DFT results

Crystal & Symmetry & System & Method & Result \\
\hline
Y3RuAl3Si2 & P-62m & gap: HSE06 & Meep, on r²SCAN & two-pitch best-focus delta of the mask 10.0 nm; dense L/S contrast of the mask 92.6 % \\
LaSeBr & P2$_{1}$/c & temperature: 300 & Boltzmann equation in PET-OMat, on a structure that the potential relaxed and DFT didn't & orientationally averaged κ$_{ph}$ at room temperature from the BTE with MLIP force constants 1.00 W/(m·K); lattice contribution to the thermal conductivity at room temperature, maximum over all directions (Boltzmann transport, machine-learnt potential) 1.34 W/(m·K); phonon thermal conductivity κ$_{ph}$ in the direction where it is lowest, from the Boltzmann equation with an ML potential at room temperature 0.69 W/(m·K); anisotropy factor κ$_{lat}$(max)/κ$_{lat}$(min) at room temperature from the BTE with MLIP force constants 1.94; isotopically pure mean κ$_{L}$ at room temperature (MLIP, BTE) 1.01 W/(m·K); MLIP-predicted mean relative line width of the phonon modes at room temperature from the Peierls-Boltzmann equation 3.30 % \\
HfTi$_{2}$Sn & Cmcm & - & r2SCAN meta-GGA & volumetric mass density 8.49 g cm⁻³; energy above the convex hull of competing phases -11 meV per atom; cohesive energy E$_{c}$ 5.09 eV/atom; total DOS at the Fermi energy 0.36 per eV per atom \\
CaIn$_{2}$Bi & P4/mmm & - & r²SCAN+rVV10 & E$_{f}$ -0.46 eV/atom \\